formula; space group; case; method; result
A15 Nb3Pt; Pm-3n; Ta substituting for Pt, 1 in 8; HSE; density of electronic states g(E) within roughly 0.4 eV on either side of the Fermi level 0.736 states/eV per atom
Ca2IrZn6; P-3m1; -; OFR2; density of electronic states g(E) within roughly 0.4 eV on either side of the Fermi level 0.372 states/eV per atom
YScB4; P6/mmm; Ca at the Y position, 1 out of 9; r²SCAN; density of electronic states g(E) within roughly 0.4 eV on either side of the Fermi level 0.281 states/eV per atom
ordered Mg2.5Zn0.5Ga; P63/mmc; Li at the Mg position (4-fold site), 1 out of 30; GGA-PBEsol; density of electronic states g(E) within roughly 0.4 eV on either side of the Fermi level 0.281 states/eV per atom
ZrCo3B2; R-3m; Ti at the Zr position (site 1 of 2), 1 out of 6; OFR2; density of electronic states g(E) within roughly 0.4 eV on either side of the Fermi level 0.560 states/eV per atom
Zr2IrNi3Si4; P-4m2; Ta substituting for Zr, 1 in 8; r²SCAN; density of electronic states g(E) within roughly 0.4 eV on either side of the Fermi level 0.359 states/eV per atom
Zr2PtGa2; P4/mbm; -; r²SCAN; density of electronic states g(E) within roughly 0.4 eV on either side of the Fermi level 0.378 states/eV per atom
TbRuGa3; Pm-3m; -; GGA-PBEsol; "density of electronic states g(E) within roughly 0.4 eV on either side of the Fermi level 1.238 states/eV per atom; spin polarization near EF -67.89 %; largest on-site spin moment 5.906 Bohr magnetons"